First-principles data

Q: What does r2SCAN+rVV10 give for Ca3CdZnAs2Se2 (R3m, No. 160)?
A: The magnetic moment is 0.00 μB/atom.

Q: What does r²SCAN give for Hf3TaWSi3N (P-31m, No. 162)?
A: The magnetic moment is 0.00 μB/atom.

Q: What does r2SCAN+rVV10 give for Ba9Zn8C48 (P-6m2, No. 187)?
A: The magnetic moment is 0.00 μB/atom.

Q: What does PBEsol give for BaZrN2 (P4/nmm, No. 129)?
A: The magnetic moment is 0.00 μB/atom.